First-principles data

Compound; Case; Theory; Remark; Result
CH3CH* → CH3* + CH* on Rh(211); -; rev-vdW-DF2; not checked against measurements; reaction energy at infinite separation of the adsorbed species -0.39 eV
clean Si0.75Ge0.25(001)-(2×1) surface, pseudomorphically strained to Si (−1.0% strain); reaction AsH3(g) → AsH2* + H* (dissociative adsorption) at the two atoms of one dimer (bare Ge and bare Ge), periodic surface cell, 2.36 nm²; rev-vdW-DF2//r²SCAN+rVV10; "not checked against measurements; one random arrangement of the alloy"; energy change on going from the separated reactants to the product -1.47 eV